{"compound": "MgCN2 (magnesium carbodiimide)", "space_group": "R-3m, No. 166", "system": "Sb-for-C substitution, substituted fraction x = 1/8", "method": "r2SCAN meta-GGA", "total spin magnetic moment of the cell [Bohr magnetons]": 1, "largest local magnetic moment (spin contribution) [Bohr magnetons]": 0.233}
{"compound": "Al3 Ga2 O8", "space_group": "C2/m, No. 12", "method": "DFT-LDA", "remark": "doubtful: it includes the strain energy of another functional's geometry", "E_form [eV per atom]": -2.80}
{"compound": "Cu3 Pt1", "space_group": "I4/mmm, No. 139", "method": "r2SCAN meta-GGA", "average DOS within approximately ±0.2 eV of the Fermi level [states/eV per atom]": 0.312, "average Fermi velocity [10⁵ m/s]": 7.817}
{"compound": "Ca3 Ni4 Sn4", "space_group": "I-43m, No. 217", "system": "neutral Ca-on-Sn antisite, 33-atom host supercell, chemical potentials taken from the elemental phases", "method": "HSE06 hybrid DFT", "remark": "doubtful: it includes the strain energy of another functional's geometry", "formation enthalpy [eV]": 1.41}
{"compound": "Ag3 W5(100) surface", "space_group": "Immm, No. 71", "system": "8.3 Å thick", "method": "r²SCAN+SOC", "surface energy γ [J/m²]": 2.61}
{"compound": "β-moly disilicide", "system": "Ti-for-Si substitution, substituted fraction x = 1/18", "method": "r2SCAN meta-GGA", "unit-cell edge length a [Å]": 4.607, "length of lattice vector c [Å]": 6.607, "mean dopant-site bond length (CN = 10) [Å]": 2.656, "relative change in volume per atom [%]": 1.476}
{"compound": "As1 Ca2 Mg1 P1", "space_group": "Cmc21, No. 36", "system": "neutral As-on-P antisite, 30-atom host supercell, chemical potentials taken from the elemental phases", "method": "r2SCAN meta-GGA", "formation enthalpy [eV]": -0.02}
{"compound": "ZrTi2SnSe8", "space_group": "C2/m", "system": "sheet, 2 layers", "method": "HSE06+D3(BJ)", "remark": "doubtful: the cells may differ in a second way, such as a distortion that only some of them made, so their differences needn't come from the stated change", "average DOS within approximately ±0.2 eV of the Fermi level [states/eV per atom]": 0.062}
{"compound": "Ge1 Hf2 O8 Si1", "space_group": "Cmmm, No. 65", "system": "neutral O self-interstitial, 24-atom host supercell, chemical potentials taken from the elemental phases", "method": "r2SCAN meta-GGA", "formation enthalpy [eV]": 1.25}
{"compound": "Ag1 Al5 Ti1 W2(010) surface", "space_group": "Fmm2, No. 42", "system": "13.5 Å thick", "method": "r²SCAN+rVV10", "average DOS within approximately ±0.2 eV of the Fermi level [states/eV per atom]": 0.623}
{"compound": "Ge2 Mg2 S2 Se1 Te1", "space_group": "Cm, No. 8", "method": "DFT (PBEsol)", "E_form [eV per atom]": -0.70}
{"compound": "Ca1 Mg1 O8 Te2", "space_group": "P-3m1, No. 164", "method": "vdW-DF3-opt1", "volume per atom [A^3/atom]": 15.3}
{"compound": "As1 Au1 Sn1(11-20) surface", "space_group": "P3m1, No. 156", "system": "7.8 Å thick", "method": "HSE06 hybrid DFT", "calculated band gap Eg [eV]": 0.00}
{"compound": "K1 Mo1 Rb2 Se4", "space_group": "I-42m, No. 121", "method": "TM", "magnetization M [Bohr magnetons per atom]": 0.12}
{"compound": "Cd2 Mg1 O3(010) surface", "space_group": "Cc, No. 9", "system": "5.2 Å thick", "method": "evGW0@r²SCAN", "calculated band gap Eg [eV]": 3.84}
{"compound": "Hf1 Ta1", "space_group": "Pm-3m, No. 221", "method": "LAK", "average DOS within approximately ±0.4 eV of the Fermi level [states/eV per atom]": 1.687, "enthalpy of mixing ΔH_mix with respect to pure Im-3m tantalum and Im-3m hafnium [meV per atom]": 133.3}
{"compound": "Al1 Cs1 Se2", "space_group": "Ama2, No. 40", "system": "Pb-for-Al substitution, substituted fraction x = 1/8", "method": "DFT-LDA", "calculated largest Eg near the Fermi energy [eV]": 1.964, "calculated energy separation between the highest filled and lowest empty states [eV]": 0.210}
{"compound": "CrRu3", "space_group": "Imm2", "system": "(100) surface, 4.0 Å film", "method": "DFT (PBEsol)", "average DOS within approximately ±0.2 eV of the Fermi level [states/eV per atom]": 1.442}
{"compound": "Cs1 H2 I1", "space_group": "Pmmn, No. 59", "system": "Cl-for-I substitution, substituted fraction x = 1/8", "method": "HSE06+SOC", "calculated largest Eg near the Fermi energy [eV]": 5.142, "calculated energy separation between the highest filled and lowest empty states [eV]": 5.142}
{"compound": "W3Si5C8", "space_group": "Cm", "system": "neutral W vacancy (site 3 of 3), 32-atom cell, from the pure elements", "method": "optPBE-vdW", "remark": "doubtful: it includes the strain energy of another functional's geometry", "formation enthalpy [eV]": 0.86}
{"compound": "Ba3 Fe2 O9 Sr1", "space_group": "P-3m1, No. 164", "system": "neutral Fe monovacancy, 45-atom supercell", "method": "optB88-vdW", "remark": "not the ground state", "total spin magnetic moment of the cell [Bohr magnetons]": 20, "largest local magnetic moment (spin contribution) [Bohr magnetons]": 2.245}
{"compound": "N7 Nb4 Ta1 V2", "space_group": "P-6m2, No. 187", "system": "C-for-N substitution (site 2 of 4), doped with 14.3% carbon", "method": "AM05", "calculated energy separation between the highest filled and lowest empty states [eV]": 0.000}
{"compound": "Ba1 O6 Pb1 Ta2", "space_group": "Cmmm, No. 65", "method": "vdW-DF2", "average DOS within approximately ±0.4 eV of the Fermi level [states/eV per atom]": 0.416}
{"compound": "As1 In4 N1 P2(010) surface", "space_group": "Cm, No. 8", "system": "8.0 Å thick", "method": "DFT (PBEsol)", "calculated band gap Eg [eV]": 0.85}